{"formula": "Ir", "sg": "No. 225", "case": "Ru solute atom at the (111) surface, Ru substituting for a mid-terrace surface Ir atom on unreconstructed vicinal (332), close-packed B-type steps (triangular microfacet), terrace width 12.5 Å, one Ru per 8.1 Å of step", "xc": "RPBE on rescaled PBEsol geometries", "atomic magnetic moment of ruthenium [μ_B]": 0.0}